Calculated properties

amorphous InGaZnO4 (cooled at 270 K/ps), In atom (with a share of the trapped electrons; neighbours O at 2.09, 2.16, 2.18 and 2.19 Å; nearest metal Ga at 2.88 Å; 1.9 Å from the defect) at an O vacancy (charge 0; the missing O was bonded to 2 In, 1 Ga and 1 Zn; nearest metals Ga at 1.6 Å, In at 1.9 Å, Zn at 2.0 Å, In at 2.3 Å and In at 3.6 Å) by r²SCAN ΔSCF (remark: not checked against measurements; a learned potential made the glass) -> In 3d core-level binding energy shift relative to the In average in the defect-free film -0.18 eV